First-principles data

## InGaZnO4 (amorphous, low density, 5.53 g/cm³), O atom (bonded to 1 In and 2 Ga; 3.97 Å from the defect) at an O vacancy holding two H (charge 0; as two H on metals; the missing O was bonded to 1 In, 1 Ga and 1 Zn; nearest metals Zn at 2.6 Å, In at 2.6 Å, Ga at 2.7 Å, Zn at 2.9 Å and Zn at 3.2 Å)
LAK on r2SCAN geometries results
remark: such values missed their lab check; a learned potential made the glass
¹⁷O QCC (C_Q): 5.16 MHz